- TlHg3F7 in C2/m, no. 12: r²SCAN shifted to the HSE06 gap refractive index at long wavelengths 1.86, electronic permittivity 3.46, refractive index at 589 nm 1.93, birefringence at long wavelengths 0.032, birefringence at 589 nm 0.033, Abbe number 15
- K3Be2PaO6 in P-3m1, no. 164: r2SCAN formation energy -2.7 eV per atom
- C14H13PS in P2_1, no. 4: r²SCAN+rVV10 formation energy 0.0 eV per atom
- ScAuGa in P-62m, no. 189: r2SCAN shear modulus 60.3 GPa, Young's modulus 154 GPa, Poisson ratio 0.28, density 9.48 g/cm³, hydrostatic bulk modulus 114 GPa, universal anisotropy index 0.49
- Ti2AuZn6 in Cmmm, no. 65: r2SCAN nearest neighbours (Zn–Zn) 2.38 Å, nearest neighbours (Au–Zn) 2.56 Å, nearest neighbours (Ti–Zn) 2.78 Å
- Sr5CaAl2O8F2 in Fmm2, no. 42: r²SCAN+SOC valence spin splitting 0.00 meV, conduction spin splitting 0.00 meV
- CrRhPt14 in P4/mmm, no. 123: r2SCAN sizes of spin moments (with spin-orbit coupling, Cr) 3.05 μB, sizes of spin moments (with spin-orbit coupling, Rh) 0.55 μB, net spin moment (with spin-orbit coupling) 0.77 μB per formula unit
- Sc2RhPt9 in P4/mmm, no. 123: r2SCAN electrons per atom (filled shells, Sc 3d) 1.8, band centre from the Fermi level (filled shells, Sc 3d) -3.29 eV, electrons per atom (filled shells, Rh 4d) 8.2, band centre from the Fermi level (filled shells, Rh 4d) -2.66 eV, electrons per atom (filled shells, Pt 5d) 8.9, band centre from the Fermi level (filled shells, Pt 5d) -3.49 eV
- CrNi2Rh5 in I4/mmm, no. 139: r2SCAN site moments (Cr) -2.69 μB, site moments (Ni) 0.90 μB
- Bi4SnTe7 in P-3m1, no. 164: GW (G0W0 from r²SCAN) calculated band gap 0.8 eV
- Cs2CoRhS4 in Fddd, no. 70: r²SCAN+rVV10 hole mass (along a) 0.40 m_e, hole mass (along c) 16 m_e, hole mass (along b) 41 m_e
- TiIBr in Pmn2_1, no. 31: r²SCAN+U+rVV10 volume 31 Å³ per atom